Simulation summary

| Formula | Symmetry | System | Theory | Remark | Total magnetization of the cell [μ_B] | Highest spin magnetic moment among all atomic sites [μ_B] |
|---|---|---|---|---|---|---|
| RbZn4P3 | R-3m | neutral P vacancy (4-fold site), 32-atom cell | r2SCAN meta-GGA | doubtful: the moment doesn't fit the electron count, so bands are partly filled on this k-mesh | 0.778 | 0.093 |